DFT results

Ba2MgH6 [P-3m1] by G0W0 from r2SCAN (with r2SCAN's spin-orbit coupling added) → theoretical direct QP gap (G₀W₀+SOC) 4.99 eV, lowest direct bandgap relative to the fundamental bandgap (one-shot GW with spin-orbit interaction) 0.09 eV
BaGaGeH [P3m1] by G0W0 from r2SCAN (with r2SCAN's spin-orbit coupling added) → theoretical direct QP gap (G₀W₀+SOC) 1.14 eV
LuAlO3 [R3c] by G0W0 from r2SCAN (with r2SCAN's spin-orbit coupling added) → theoretical direct QP gap (G₀W₀+SOC) 7.89 eV, lowest direct bandgap relative to the fundamental bandgap (one-shot GW with spin-orbit interaction) 0.00 eV
Zn(NH3)CN2 [Fdd2] by G0W0 from r2SCAN (with r2SCAN's spin-orbit coupling added) → theoretical direct QP gap (G₀W₀+SOC) 5.70 eV, lowest direct bandgap relative to the fundamental bandgap (one-shot GW with spin-orbit interaction) 0.00 eV
CsTlO [C2/m] by G0W0 from r2SCAN (with r2SCAN's spin-orbit coupling added) → theoretical direct QP gap (G₀W₀+SOC) 3.03 eV, lowest direct bandgap relative to the fundamental bandgap (one-shot GW with spin-orbit interaction) 0.30 eV
ordered Rb0.5K0.5F3 [I422] by G0W0 from r2SCAN (with r2SCAN's spin-orbit coupling added) → theoretical direct QP gap (G₀W₀+SOC) 6.86 eV, lowest direct bandgap relative to the fundamental bandgap (one-shot GW with spin-orbit interaction) 0.01 eV
CsIO3 [R3m] by G0W0 from r2SCAN (with r2SCAN's spin-orbit coupling added) → theoretical direct QP gap (G₀W₀+SOC) 5.32 eV, lowest direct bandgap relative to the fundamental bandgap (one-shot GW with spin-orbit interaction) 0.00 eV
Sr8H8I5Br3 [P4mm] by G0W0 from r2SCAN (with r2SCAN's spin-orbit coupling added) → theoretical direct QP gap (G₀W₀+SOC) 5.39 eV, lowest direct bandgap relative to the fundamental bandgap (one-shot GW with spin-orbit interaction) 0.04 eV
CsLiO [Cmce] by G0W0 from r2SCAN (with r2SCAN's spin-orbit coupling added) → theoretical direct QP gap (G₀W₀+SOC) 4.34 eV, lowest direct bandgap relative to the fundamental bandgap (one-shot GW with spin-orbit interaction) 0.00 eV
Na2ZnSnS4 [I-4] by G0W0 from r2SCAN (with r2SCAN's spin-orbit coupling added) → theoretical direct QP gap (G₀W₀+SOC) 3.72 eV, lowest direct bandgap relative to the fundamental bandgap (one-shot GW with spin-orbit interaction) 0.00 eV
hexagonal LiCdBO3 by G0W0 from r2SCAN (with r2SCAN's spin-orbit coupling added) → theoretical direct QP gap (G₀W₀+SOC) 5.11 eV, lowest direct bandgap relative to the fundamental bandgap (one-shot GW with spin-orbit interaction) 0.36 eV
Ba2NI [R-3m] by G0W0 from r2SCAN (with r2SCAN's spin-orbit coupling added) → theoretical direct QP gap (G₀W₀+SOC) 2.07 eV, lowest direct bandgap relative to the fundamental bandgap (one-shot GW with spin-orbit interaction) 0.00 eV
Mg3InSb3 [C222_1] by G0W0 from r2SCAN (with r2SCAN's spin-orbit coupling added) → theoretical direct QP gap (G₀W₀+SOC) 0.99 eV, lowest direct bandgap relative to the fundamental bandgap (one-shot GW with spin-orbit interaction) 0.00 eV
KIrSnH6 [R3m] by G0W0 from r2SCAN (with r2SCAN's spin-orbit coupling added) → theoretical direct QP gap (G₀W₀+SOC) 3.09 eV, lowest direct bandgap relative to the fundamental bandgap (one-shot GW with spin-orbit interaction) 0.08 eV
orthorhombic Y(CO3)(OH) by G0W0 from r2SCAN (with r2SCAN's spin-orbit coupling added) → theoretical direct QP gap (G₀W₀+SOC) 8.75 eV, lowest direct bandgap relative to the fundamental bandgap (one-shot GW with spin-orbit interaction) 0.00 eV
RbCaSb [P4/nmm] by G0W0 from r2SCAN (with r2SCAN's spin-orbit coupling added) → theoretical direct QP gap (G₀W₀+SOC) 2.70 eV, lowest direct bandgap relative to the fundamental bandgap (one-shot GW with spin-orbit interaction) 0.05 eV